At the PBEsol level, the band of the bend of CH bonded to two C and Hf (mixed with the C-C stretch of CH bonded to two C and Hf; the 2nd highest in wavenumber of 4 such; 6 modes per cell) at the reacting site after the step O-H* + Hf(MeCp)2Me(OMe) → O-Hf(MeCp)2Me* + MeOH on SiO$_2$(101) (α-cristobalite, 4.9 single silanols/nm²) (cell area 1.6 nm²) (remark: not checked against measurements; the product may have lower forms) shows an infrared intensity (per cell, field normal to the surface) of 25 km/mol.